Crystal & Symmetry & Theory & Result \\
\hline
InAgTl₂Sb₂Te₂Se₄ & P-3m1 & r²SCAN & ion-clamped dielectric constant 20.01; frequency of the lowest-lying optical mode 17 cm-1; ω_max(Γ) with LO–TO splitting 181 cm-1; maximum principal refractive index n_max 4.54; average Born effective charge of In 4.96 e \\
TlZn2AuTe4 & I-42m & HSE06 & calculated smallest direct band-gap energy Eg,dir 0.36 eV \\